With HSE06, we obtain for S substituting for O (SO) (site 3 of 4) in gamma-Y2Si2O7 (x_S = 3.57%) a cell parameter a of 4.717 Å, a cell length b of 10.91 Å, a cell length c of 5.661 Å, a mean nearest-neighbor distance d_NN of the dopant site of 2.093 Å and a volumetric strain based on volume per atom of 2.009 %.
Calculations on W2As3 (C2/m) with vdW-DF2 yield an electronic density of states near the Fermi level (within about 0.4 eV) of 0.382 states/eV per atom.